Computed values

Within SCAN+rVV10, Cs2RbTaOF5 in I4mm (remark: doubtful: a missing or small moment may come from starting with too little spin, or none) is found to have a density of states within about 0.2 eV of the Fermi energy of 0.547 states/eV per atom.
Within DFT (LDA), tetragonal ordered Ta0.5Nb0.5W3 in P4/mmm is found to have a density of states within about 0.2 eV of the Fermi energy of 0.392 states/eV per atom.